LDA on r2SCAN+rVV10 geometries gives a free-standing (111) film of 8 cation layers cut from monoclinic (P21/c) Hf0.5Zr0.5O2 (Hf and Zr in alternate planes, with 4 H2O taken up on each face per 49 Å² cell) (remark: the same calculation in r2SCAN+rVV10 missed its lab check) a surface energy (mean of both faces, relative to the crystal and free H2O at 0 K) of -0.52 J/m² and an energy change from the bare film (per H2O taken up, negative if favorable) of -1.609 eV.

one-shot HSE06 on r2SCAN+rVV10 orbitals and geometries predicts that a slab model of the antipolar orthorhombic Pbca HfO2 (100) surface (free-standing, 6 cation layers) (hkl in the 10.0 × 5.2 × 5.0 Å cell setting, 1×2 surface supercell, pristine surfaces) (remark: not checked against measurements) has a surface energy (mean of both faces) of 1.93 J/m², an energy relative to the bulk monoclinic (P21/c) phase of 585.2 meV per cation and an energy of the crystal that it was cut from relative to the bulk monoclinic (P21/c) phase of 56.9 meV per cation.

r2SCAN on r2SCAN+rVV10 geometries predicts that a free-standing (001) film of 2 cation layers cut from polar orthorhombic (Pca21) ZrO2 (polar axis c, with 2 H2O taken up on each face and 1 × (H⁺ taken off on the positive face and H⁺ added on the negative face) per 27 Å² cell) (remark: not checked against measurements) has a surface energy (mean of both faces, relative to the crystal and free H2O at 0 K) of -0.21 J/m², an energy relative to the bulk monoclinic (P21/c) phase and free H2O at 0 K of -127.5 meV per cation and an energy of the crystal that it was cut from relative to the bulk monoclinic (P21/c) phase of 50.0 meV per cation.